Calculated properties

At the r²SCAN+U level, Co3Mn4O14 in Cc shows a volume per atom of 11.3 A^3/atom.
According to DFT-r2SCAN, TiW2N3 in P-62c has a G-modulus of 242 GPa and an elastic modulus (E) of 598 GPa.
According to DFT-r2SCAN, HfZrAs2 in P-6m2 has an E_form of -1.24 eV atom⁻¹.
According to r²SCAN+rVV10, BaMgTe2 in Fdd2 has a volume per atom of 37.4 A^3/atom.